{"compound": "Te in place of Ge or Si at the interface of Ge on Si(001)", "system": "1.69×10¹⁴ per cm²", "method": "r2SCAN", "energy with respect to the main interfacial site when replacing Ge in the germanium interior [eV]": 0.12}
{"compound": "hexagonal ZrB2 (10-11)/hexagonal Ti (0001) stack", "method": "r2SCAN+rVV10", "interface separation energy [J m-2]": 4.56, "shortest interatomic distance across the interface [angstrom]": 2.30, "interfacial contact potential [eV]": -0.63}